{"compound": "gas-phase dissociation TeMePh → TePh + CH3", "method": "ωB97M-V//ωB97X-D3(BJ)", "remark": "not checked against measurements", "BDE(0 K) [eV]": 2.12}
{"compound": "gas-phase Ti(allyl)Cl3 → TiCl3 + allyl", "method": "CCSD(T)//ωB97X-D3(BJ)", "remark": "not checked against measurements; some of this molecule's thresholds have a large triples correction", "BDE(0 K) [eV]": 2.03}
{"compound": "the gas-phase dissociation PtCp(OH) → PtCp + OH", "method": "CCSD(T)//ωB97X-D3(BJ)", "remark": "not checked against measurements", "BDE(0 K) [eV]": 3.96}
{"compound": "the gas-phase dissociation P(SMe)3 → P(SMe)2 + SMe", "method": "ωB97M-V//ωB97X-D3(BJ)", "remark": "not checked against measurements", "BDE(0 K) [eV]": 2.62}